Computed values

Formula, System, Method, ECN of Ce, Mean bond length of cerium atoms [angstrom], ECN of Hf, Mean bond length of hafnium atoms [angstrom], ECN of Zr, Mean bond length of zirconium atoms [angstrom]
polar orthorhombic (Pca21) Hf0.5Zr0.5O2 with Ce on 6.25% of the cation sites, "clamped to the polar phase's (001) plane at -3% biaxial strain, in its own lowest orientation, one quasi-random Hf15Zr15Ce2O64 cell", r²SCAN+rVV10, 6.6, 2.251, 6.8, 2.127, 6.7, 2.139